When La$_{2}$PtNiZn$_{4}$ in #38 is calculated with DFT-LDA, the density of states within about 0.4 eV of the Fermi level is 0.479 states/eV per atom.

We ran GGA-PBEsol on NpAsS in P4/nmm and found that its density of states within about 0.4 eV of the Fermi level is 1.716 states/eV per atom, its spin polarisation near the Fermi level is 83.87 % and its largest spin moment on one atom is 3.219 μB.